DFT results

## K2Ca2Si2O7 (space group P63/mmc)
hybrid DFT (HSE06) results
calculated band gap: 4.40 eV

## Ag3Hg2In3Te8 (space group P-4)
r2SCAN+rVV10 results
calculated band gap: 0.25 eV

## Ti8O13 (space group R-3)
DD-r2SCANH results
calculated band gap: 0.33 eV

## MnVO4 (space group Imma)
DFT (r2SCAN) results
calculated band gap: 0.90 eV

## Mg2CdZnSe4 (space group I-42m)
hybrid DFT (HSE06) results
calculated band gap: 2.68 eV

## PdVO4 (space group I4_1md)
hybrid DFT (HSE06) results
calculated band gap: 1.55 eV

## BaIn2Te4 (space group Cccm)
DD-RSH-CAM with spin-orbit coupling results
calculated band gap: 1.72 eV

## Cu2MgSiSe4 (space group I-42m)
hybrid DFT (HSE06) results
calculated band gap: 2.01 eV